| Formula | Space group | System | Method | net unpaired spin inside the atomic Voronoi polyhedron [electrons] |
|---|---|---|---|---|
| monoclinic HfO2 | P21/c | Ta on Hf's site next to Zr on Hf's site, charge 0, spin 1/2, about C1 symmetry, nucleus: Hf with 7 O at 2.05 to 2.25 Å, 4.04 Å from the atom with the most spin | r²SCAN on HSE06 geometries | 0.008 |